Calculations on a surface O atom (bonded to 2 Zr, and to Zr of the adsorbate; 0.4 Å below the adsorbate-free surface's top heavy atom) beside the adsorbed product of the step (O)2Zr(C5H5)(NMe2)* + H2O → (O)2Zr(C5H5)(OH)* + HNMe2 (earlier: ZrCp(NMe2)3 binds at O-H and loses NMe2 as HNMe2, then the grafted group loses NMe2 as HNMe2 to another O-H) on OH-terminated m-ZrO2(-111) (4.5 bridging OH nm⁻²) (coverage 0.75 per nm²) with r²SCAN+rVV10 (remark: the product may have lower forms) yield a shortest bond length O-Zr of 2.13 Å, a longest bond length O-Zr of 2.19 Å and a bond length O-Zr (to the adsorbate) of 2.08 Å.